Computed values

r2SCAN predicts that Y4GeBiSe2 (space group Imma, no. 74) (-2% (001) biaxial strain) has a maximum first-shell bond length around yttrium of 3.123 Å and a strain along the (001) plane normal of 0.685 %.

r2SCAN gives CrB-type YSi (space group Cmcm, no. 63) a maximum first-shell bond length around yttrium of 3.131 Å.

r2SCAN gives LaY5Bi6 (space group C2/m, no. 12) (-1.6% uniaxial deformation along [100]) a maximum first-shell bond length around yttrium of 3.189 Å and an average Poisson strain of 0.471 %.

r2SCAN predicts that YScSe2O6F2 (space group Pm, no. 6) (+0.8% (010) biaxial strain) has a maximum first-shell bond length around yttrium of 2.366 Å and a strain along the (010) plane normal of -0.242 %.

r2SCAN predicts that La3YSc2O6 (space group C2/m, no. 12) (+1% uniaxial deformation along [001]) has a maximum first-shell bond length around yttrium of 2.149 Å and an average Poisson strain of -0.361 %.

HSE06+D3 gives YLuCl2Br4 (space group C2) (+0.75% biaxial strain in the (001) plane) a maximum first-shell bond length around yttrium of 2.800 Å and a strain along the (001) plane normal of -0.251 %.

r2SCAN gives Y2ZnSnO6 (space group C2/m, no. 12) (at a pressure of 5 GPa) a maximum first-shell bond length around yttrium of 2.302 Å and a volume strain ε_V of -3.311 %.

r2SCAN gives La2YMn4Sn4 (space group Immm, no. 71) (remark: not the ground state) a maximum first-shell bond length around yttrium of 3.262 Å.

r2SCAN gives La2Y3PdPt (space group P-1, no. 2) (+1.5% (001) biaxial strain) a maximum first-shell bond length around yttrium of 2.982 Å and a strain along the (001) plane normal of -1.651 %.

HSE06 predicts that Sr2YBiO2Te3 (space group Cm, no. 8) (+1.2% (001) biaxial strain) has a maximum first-shell bond length around yttrium of 2.034 Å and a strain along the (001) plane normal of -0.599 %.

HSE06 gives La2YScO6 (space group P21/c, no. 14) (-0.8% (001) biaxial strain) a maximum first-shell bond length around yttrium of 2.270 Å and a strain along the (001) plane normal of 0.815 %.

r2SCAN predicts that Na4Y2ScInS8 (space group C2/m, no. 12) (+1% (100) biaxial strain) has a maximum first-shell bond length around yttrium of 2.745 Å and a strain along the (100) plane normal of -0.513 %.

r2SCAN predicts that Mg2CdY3Cu3 (space group Amm2) has a maximum first-shell bond length around yttrium of 3.361 Å.

r2SCAN predicts that Y4Sb3S (space group Pmm2, no. 25) (+0.5% (100) biaxial strain) has a maximum first-shell bond length around yttrium of 3.141 Å and a strain along the (100) plane normal of -0.411 %.

HSE06 predicts that YLu2TaO7 (space group Cmcm, no. 63) has a maximum first-shell bond length around yttrium of 2.592 Å.

r2SCAN gives SrYMg4Pt2 (space group Amm2) (-1% uniaxial strain along [100]) a maximum first-shell bond length around yttrium of 3.496 Å and an average Poisson strain of 0.297 %.

r2SCAN gives YHfFe2CGe2 (space group Cm, no. 8) (at a pressure of 5 GPa) a maximum first-shell bond length around yttrium of 2.551 Å and a volume strain ε_V of -2.994 %.

r2SCAN gives Y3SiN (space group Cmcm, no. 63) (-1% (001) biaxial strain) a maximum first-shell bond length around yttrium of 2.446 Å and a strain along the (001) plane normal of 0.624 %.

r2SCAN gives Y3GaO6 (space group Cmc21, no. 36) a maximum first-shell bond length around yttrium of 2.557 Å.

r2SCAN gives Y6C2N (space group C2/m, no. 12) (+3% (010) biaxial strain) a maximum first-shell bond length around yttrium of 2.590 Å and a strain along the (010) plane normal of -1.163 %.

r2SCAN gives BaSrY2O5 (space group P-1, no. 2) (+0.75% (001) biaxial strain) a maximum first-shell bond length around yttrium of 2.451 Å and a strain along the (001) plane normal of -0.730 %.

PBEsol predicts that Y2Ir2Co (space group Immm) (at 5 GPa) has a maximum first-shell bond length around yttrium of 3.480 Å and a volume strain ε_V of -3.208 %.

r2SCAN predicts that YNi2B2 (space group Fddd) (-1% uniaxial strain along [001]) has a maximum first-shell bond length around yttrium of 3.548 Å and an average Poisson strain of 0.410 %.

r2SCAN gives Y6Ag4AlGa (space group C2/m) (+1.6% biaxial strain in the (010) plane) a maximum first-shell bond length around yttrium of 3.766 Å and a strain along the (010) plane normal of -1.458 %.